Calculated properties

At the r2SCAN level, PdIn in P6_3/mmc shows a density of states within about 0.2 eV of the Fermi level of 0.351 states/eV per atom, a mean Fermi velocity of 8.993 10⁵ m/s, a Drude plasma energy (mean over directions) of 7.103 eV, a Drude plasma energy (in the basal plane) of 7.881 eV, a Drude plasma energy (along c) of 5.208 eV and a resistivity times mean free path, ρλ (mean over directions) of 10.98 10⁻¹⁶ Ω m².

According to r2SCAN+rVV10, In4O5Te in C2/m has a density of states within about 0.2 eV of the Fermi level of 0.085 states/eV per atom.

At the MGGAC level, LuCoZn in Imma shows a density of states within about 0.2 eV of the Fermi level of 0.556 states/eV per atom.

At the PBEsol level, ScAgCuSi in F-43m shows a density of states within about 0.2 eV of the Fermi level of 0.299 states/eV per atom, a mean Fermi velocity of 7.648 10⁵ m/s, a Drude plasma energy (mean over directions) of 5.581 eV and a resistivity times mean free path, ρλ (mean over directions) of 12.42 10⁻¹⁶ Ω m².